TlBr2I in C2/m, #12
functional: rVV10
CBM effective mass: 0.47 m_0

AlGa2BN4 in P-42m, #111
functional: SOGGA
CBM effective mass: 0.29 m_0

Al2InS3 in C2/m, #12
functional: MGGAC
CBM effective mass: 0.71 m_0

BaRaTe6 in P-4
functional: PBEsol+SOC
CBM effective mass: 0.21 m_0

NaAgAu2Se2 in C2/m
functional: r2SCAN+D3(BJ)-ATM
CBM effective mass: 0.37 m_0

Sr2SbH in P4/nmm, #129
functional: DFT-LDA
CBM effective mass: 0.52 m_0

Hg2PbS3 in Cc, #9
functional: HSE06 hybrid DFT
remark: doubtful: it relaxed to a cell whose proportions differ from the given one's by over 8%
CBM effective mass: 0.49 m_0

Ga2MgGeN4 in I-42m, #121
functional: GGA-PBEsol
CBM effective mass: 0.19 m_0